Simulation summary

(0001)-oriented Zr9N10 surface (P63/mmc)
functional: DFT (r2SCAN)
WF: 5.72 eV

Ir2B (P63/mmc), (0001) surface
functional: DFT (r2SCAN)
WF: 5.21 eV